{"compound": "zirconium vacancy defect in the amorphous phase of Zr₆₁Ni₃₉", "system": "site-averaged", "method": "r2SCAN", "remark": "not checked against measurements; a learned potential made the glass; only 2 sites gave a value; sites were chosen for an easy hop of the host's atom", "barrier for a nearby zirconium atom to jump into the vacant site [eV]": 0.37}